Simulation summary

1. Ba$_2$SrPbTe$_2$S$_2$ (space group P2/m, no. 10): vdW-DF-cx (remark: doubtful: the cell and its end members may not have kept one structure) Ba$_2$SrPbTe$_4$–Ba$_2$SrPbS$_4$ mixing energy (P2/m endmembers as reference) 81.57 meV atom⁻¹